First-principles data

## Si dangling bond with two Si back bonds and one O back bond near the Si(001)/SiO2 interface after Cl addition, 1.3 Å from interface 1 on the Si side
HISS results
remark: one site in one model; the site was built around H, so may be tight; a lower structure may be missing; not checked against measurements
passivation reaction energy ΔEr (products minus reactants, Cl2 molecules as the atom reservoir, EF at mid-gap of Si): -3.13 eV
HCl passivation energy E_pass with 1/2 H2 evolved (EF = Ev + Eg/2 of Si, exothermic if negative): -2.11 eV

## Si_3≡Si• + Cl near the HfSiO4/Si(001) interface, interface 2 (lower Si(001) face in contact with HfSiO4), 0.6 Å into the Si
HISS results
remark: one site in one model; the site was built around H, so may be tight; a lower structure may be missing; not checked against measurements
passivation reaction energy ΔEr (products minus reactants, Cl2 molecules as the atom reservoir, EF at mid-gap of Si): -2.65 eV
HCl passivation energy E_pass with 1/2 H2 evolved (EF = Ev + Eg/2 of Si, exothermic if negative): -1.63 eV